Calculated properties

DD-r2SCAN gives a zinc antisite on the gallium site in InGaZnO4 [#10] (ordered cations, ground-state configuration in each charge state) (remark: not checked against measurements) a relaxation volume (charge +1, Fermi level at the valence band top) of 7.6 Å³ and a relaxation volume (charge +1, Fermi level at the conduction band bottom) of 11.3 Å³. ωB97M-V//r2SCAN+rVV10 with a CCSD(T) cluster correction gives the etch step (*O)3Si(OH) + HF(g) + MeOH(g) → (*O)3SiF + CH3OH(g) + H2O(g) (HF replacing OH, with MeOH as the proton's relay) on α-cristobalite SiO2(101) with 4.9 single silanols per nm² (1.63 nm² cell) (remark: r2SCAN+rVV10 missed its lab check on barriers) an activation barrier (from the adsorbed state) of 1.04 eV, a transition-state energy (relative to the separated reactants) of -0.24 eV, a reverse barrier (from the adsorbed products) of 1.11 eV and an overall barrier (largest rise from any state to a later one, desorption included) of 1.04 eV.